Calculated properties

D019 Co3Mo, (0001) surface plane, thickness t = 4.0 Å / PBEsol / mean NN distance: 2.373 Å / film thickness measured between the outermost atomic centers: 1.941 Å / shortest interatomic distance: 2.373 Å
Hf5MoRu4 (P4/mmm, #123), (101) surface plane, thickness t = 12.6 Å / r²SCAN / mean NN distance: 2.695 Å / film thickness measured between the outermost atomic centers: 11.88 Å / shortest interatomic distance: 2.561 Å
Mo3Nb2Ti (Cmm2, #35), (010) surface plane, thickness t = 9.0 Å / r²SCAN / mean NN distance: 2.690 Å / film thickness measured between the outermost atomic centers: 6.867 Å / shortest interatomic distance: 2.651 Å
As2BaLi2 (I4/mmm, #139), (100) surface plane, thickness t = 6.7 Å / HSE06 / mean NN distance: 2.639 Å / film thickness measured between the outermost atomic centers: 6.145 Å / shortest interatomic distance: 2.431 Å
Pb4SnSSe4 (C2/m), (010) surface, 6.4 Å film / r²SCAN / mean NN distance: 2.825 Å / film thickness measured between the outermost atomic centers: 4.263 Å / shortest interatomic distance: 2.698 Å
BiCsNa2 (P-3m1, #164), (10-10) surface plane, thickness t = 9.7 Å / HSE06 / mean NN distance: 3.260 Å / film thickness measured between the outermost atomic centers: 9.135 Å / shortest interatomic distance: 3.025 Å
HfIn2 (I4_1/amd, #141), (001) surface plane, thickness t = 20.1 Å / r²SCAN / mean NN distance: 3.026 Å / film thickness measured between the outermost atomic centers: 18.65 Å / shortest interatomic distance: 2.971 Å
ordered Ga0.2Al0.8P0.4Sb0.6 (Cm, #8), (010) surface plane, thickness t = 8.3 Å / HSE06 / mean NN distance: 2.460 Å / film thickness measured between the outermost atomic centers: 7.104 Å / shortest interatomic distance: 2.319 Å
Ca4Pd5Zr, (110)-oriented film, around 10 Å thick, {110} surface in the parent cubic setting, substitutional La on the outermost Ca sites / PBEsol / mean NN distance: 2.842 Å / vertical height h between the lowest and highest atoms: 7.862 Å / nearest-neighbour distance from a substitution site to the rest of the slab: 2.882 Å
La3Ni (Pnma, #62), (100) surface plane, thickness t = 10.5 Å / r²SCAN / mean NN distance: 2.765 Å / film thickness measured between the outermost atomic centers: 9.615 Å / shortest interatomic distance: 2.577 Å
AlC2Ta2Zr3 (P3m1, #156), (11-20) surface plane, thickness t = 6.3 Å / r²SCAN / mean NN distance: 2.310 Å / film thickness measured between the outermost atomic centers: 4.971 Å / shortest interatomic distance: 2.071 Å
rock-salt scandium arsenide, (001) surface plane, thickness t = 16.2 Å / r²SCAN / mean NN distance: 2.707 Å / film thickness measured between the outermost atomic centers: 13.86 Å / shortest interatomic distance: 2.645 Å
AlAsIn2N2 (Imm2, #44), (100) surface plane, thickness t = 5.5 Å / r²SCAN / mean NN distance: 2.031 Å / film thickness measured between the outermost atomic centers: 4.582 Å / shortest interatomic distance: 1.786 Å
Pd2AuAg2In2 (C2/m), (100) surface, 13.7 Å film / r²SCAN / mean NN distance: 2.779 Å / film thickness measured between the outermost atomic centers: 13.03 Å / shortest interatomic distance: 2.719 Å
Ag3Au2 (C2/m, #12), (001) surface plane, thickness t = 9.1 Å / r²SCAN / mean NN distance: 2.815 Å / film thickness measured between the outermost atomic centers: 7.933 Å / shortest interatomic distance: 2.779 Å
ordered Cd0.5Hg0.5Te (P3m1, #156), (11-20) surface plane, thickness t = 4.6 Å / HSE06 / mean NN distance: 2.746 Å / film thickness measured between the outermost atomic centers: 2.779 Å / shortest interatomic distance: 2.735 Å